Simulation summary

crystal & space group & case & theory & result \\
\hline
Ga$_{2}$TeSe & R3m & - & a fit to the RPA's screening (on r²SCAN's bands) & screening wave vector 1.18 Å⁻¹ \\
vanadium rhenium boride VReB$_{2}$ & I4$_{1}$md & spin-orbit: if heavy & Eliashberg theory (on r²SCAN's linear response, with PBEsol's spin-orbit correction) & ξ$_{clean}$ (r²SCAN, incl. spin-orbit coupling correction, if any) 442 nm; superconducting gap variation across the Fermi surface (r2SCAN, SOC-corrected where applicable) 73 %; λ × mean-squared phonon energy from r2SCAN (SOC correction included, if any) 687 meV² \\
Fe3Al2Si3 & P-1 & (010) surface, no spin & DFT-r2SCAN & surface energy σ 2.00 J m-2 \\
iron ruthenium silicide Fe$_{4}$RuSi$_{5}$ & R-3m & - & DFT-r2SCAN & heat of formation -0.32 eV/atom \\
zinc titanium molybdenum oxide ZnTiMoO$_{6}$ & R3 & - & DFT-HSE06 & calculated minimum vertical gap between the valence and conduction bands 4.58 eV; calculated band gap including spin-orbit coupling 4.51 eV; mass density 4.77 g/cc; energy relative to competing phases 101 meV per atom \\
CdZn$_{5}$Se$_{3}$S$_{3}$ & Pmm2 & - & a photodiode's simulation (drift-diffusion, with HSE06's gap and AMSET on r²SCAN's bands) & saturation current density J$_{sat}$ 7292.1 A/cm²; QE at 405 nm 95 % \\
Zn$_{3}$AsS$_{2}$ & Imm2 & - & DFT-r2SCAN & mass density 4.57 g/cc; energy relative to competing phases 119 meV per atom; E$_{coh}$ per atom 2.79 eV/atom; Fermi-level density of states 0.27 per eV per atom \\
Nb$_{15}$Si$_{4}$N$_{21}$ & P-6m2 & - & DFT-r2SCAN & energy relative to competing phases 39 meV per atom \\
strontium indium tin oxide SrIn$_{2}$SnO$_{6}$ & R3 & (01-12) facet & DFT-r2SCAN & surface energy σ 1.20 J m-2 \\
Ca-Mg-Cu-Zn compound Ca$_{2}$Mg$_{2}$Cu$_{6}$Zn$_{9}$ & R-3m & (21-31) facet & DFT-r2SCAN & surface energy σ 1.13 J m-2 \\
Zn$_{2}$(SeO$_{3}$)F$_{2}$ & Pnma & - & DFT-HSE06 & net magnetic moment μ 0.00 Bohr magnetons per atom \\
CsRh5S8 & C2/m & temperature: 300 & Boltzmann equation in r²SCAN & average κ$_{L}$ at 300 K (BTE, r2SCAN) 3.14 W/m·K; minimum over directions of the lattice thermal conductivity κ$_{l}$ at 300 K from r2SCAN Boltzmann transport 1.61 W/m·K; lattice thermal conductivity anisotropy ratio κ$_{max}$/κ$_{min}$ at 300 K (BTE, r2SCAN) 3.51; r2SCAN BTE mode-averaged phonon linewidth normalized by frequency at 300 K 2.04 %; r2SCAN BTE coherent share of κ$_{lat}$ at 300 K 5.20 % \\
Y$_{8}$SiP$_{6}$ & Fm-3m & - & a learned potential, quasi-harmonic to first order, on a structure that the potential relaxed and DFT didn't & average linear thermal expansion coefficient at 300 K (machine-learning potential) 8.3 10⁻⁶/K; mean linear thermal expansion coefficient from 300 to 1000 K predicted by a machine-learning potential 8.9 10⁻⁶/K; mean Grüneisen constant at 300 K using a machine-learned force field 1.27; constant-volume temperature derivative of pressure at 300 K from a machine-learned force field 2.01 MPa/K; linear thermal expansion coefficient along the a axis at 300 K from a machine-learning potential 8.3 10⁻⁶/K; linear thermal expansivity parallel to b at T = 300 K (machine-learned force field) 8.3 10⁻⁶/K \\
NiGeTe & P2$_{1}$3 & - & DFT-r2SCAN & mass density 7.72 g/cc; energy relative to competing phases 86 meV per atom; E$_{coh}$ per atom 3.72 eV/atom; Fermi-level density of states 0.27 per eV per atom \\
OsO$_{2}$Br$_{2}$ & I4/mmm & - & r²SCAN+rVV10 & largest atomic magnetic moment 0.34 μB; net magnetization 0.00 T; absolute DOS spin polarization at E$_{F}$ 0.00 %; energy of the lowest non-ferromagnetic order relative to the ferromagnetic state -19 meV per magnetic atom \\
Mg-Hf-Ir-Ag compound Mg$_{2}$HfIr$_{2}$Ag & P-3m1 & - & DFT-r2SCAN & calculated energy gap 0.00 eV \\
Mg$_{2}$Cr$_{2}$VO$_{2}$(PO$_{4}$)$_{3}$ & P1 & - & r²SCAN+U & mass density 3.93 g/cc; energy relative to competing phases 104 meV per atom \\
CdTiSnS$_{4}$Cl$_{2}$ & P3m1 & - & r²SCAN+rVV10 & calculated energy gap 0.86 eV \\
radium lead titanium oxide Ra$_{2}$PbTiO$_{6}$ & P6$_{3}$/mmc & - & DFT-r2SCAN & incompressibility 125 GPa \\
Na2Li2SrBi2 & R-3m & - & G0W0 with spin-orbit coupling & calculated energy gap 1.01 eV \\
zinc manganese oxide ZnMnO$_{3}$ & R-3 & temperature: 300 & Boltzmann equation in r²SCAN+U & mean phonon Γ/ω at 300 K (r2SCAN+U BTE) 1.40 %; wave-like tunneling fraction of the lattice thermal conductivity at 300 K from the Boltzmann transport equation with r2SCAN+U 3.00 % \\
copper zinc oxide Cu$_{2}$ZnO$_{3}$ & I-4m2 & - & r²SCAN+U & net magnetic moment μ 0.00 Bohr magnetons per atom \\
strontium calcium oxide Sr$_{5}$CaO$_{6}$ & C2/m & - & DFT-r2SCAN & average volume per atom 16.6 Å3/atom \\
cadmium zinc telluride CdZn$_{2}$Te$_{3}$ & Cc & temperature: 600, bands: hse06, carriers: holes, doping: 19 & r²SCAN's bands fitted to HSE06's (with spin-orbit coupling) & input bandgap (HSE06+SOC) 1.64 eV \\